Simulation summary

Task: estimate the r2SCAN+rVV10 result for BaNi2Ge2 [I4/mmm].
Answer: E_form -0.5 eV/atom

Q: What does r2SCAN give for Pd13Tl2 [Fmmm]?
A: The E_form is -0.1 eV/atom.

Task: estimate the r2SCAN result for RhMo2O6 [P4_2/mnm].
Answer: E_form -1.8 eV/atom

Task: estimate the r2SCAN result for Ni2Pt2H [R-3m].
Answer: E_form 0.0 eV/atom

Q: What does r2SCAN give for Ca2As2O7 [P21]?
A: The E_form is -2.3 eV/atom.

Task: estimate the r2SCAN result for CaPr2Y2Pt2Bi [I-42m].
Answer: E_form -1.0 eV/atom

Q: What does r2SCAN give for fergusonite gadolinium niobate?
A: The E_form is -3.4 eV/atom.

Task: estimate the r2SCAN+rVV10 result for AgVMoS4 [Pmma].
Answer: E_form -0.9 eV/atom

Task: estimate the r2SCAN+rVV10 result for aluminum antimonate [Pnc2].
Answer: E_form -2.4 eV/atom

Task: estimate the r2SCAN result for Fe2AlSi [Fm-3m].
Answer: E_form -0.2 eV/atom

Q: What does r2SCAN give for LiMn2Si2Te6 [R3]?
A: The E_form is -0.4 eV/atom.

Q: What does r2SCAN give for orthorhombic-I hafnia?
A: The E_form is -3.8 eV/atom.
In the lab, HfO2 (phase not stated) shows a formation enthalpy of -1110 kJ/mol.

Q: What does r2SCAN give for Ti2Mo3Al [P-3m1]?
A: The E_form is 0.0 eV/atom.

Task: estimate the PBEsol result for Hf3Zr7TlC9Sb [P3m1].
Answer: E_form -0.9 eV/atom

Q: What does HSEsol give for Cu2BeTiTe4 [P-42m]?
A: The E_form is -0.5 eV/atom.

Task: estimate the r2SCAN+U result for Sn8W8O33 [P1].
Answer: E_form -1.9 eV/atom